Within HSE06 hybrid DFT, Cs2RbPF6 in Fm-3m, cubic is found to have a ΔH_f of -2.45 eV per atom.
In2AsPSe8 in P1, triclinic was studied in rVV10, where its ΔH_f equals -0.16 eV per atom.
Within r2SCAN meta-GGA, AGS (AgGaS2) in Cc, monoclinic is found to have a ΔH_f of -0.64 eV per atom. When AgGaS2 (I-42d) is measured, the formation enthalpy is -302.8 kJ/mol (298 K, EMF).
BeZn3Te4 in I-42m, tetragonal was studied in BLYP (remark: doubtful: it includes the strain energy of another functional's geometry), where its ΔH_f equals -0.50 eV per atom.
Within optPBE-vdW, Ca2AlNbO6 in I4/m is found to have a ΔH_f of -3.28 eV per atom.
Within r²SCAN+D3(BJ), ordered Al0.75Ga0.25Te0.25Se0.5S0.25 in Pm, monoclinic is found to have a ΔH_f of -0.74 eV per atom.
Within DFT-LDA, RbLiZnO2 in P3m1, trigonal (remark: doubtful: it includes the strain energy of another functional's geometry) is found to have a ΔH_f of -1.69 eV per atom.
Ni4GeSi in P4mm was studied in DFT-LDA, where its ΔH_f equals -0.45 eV per atom.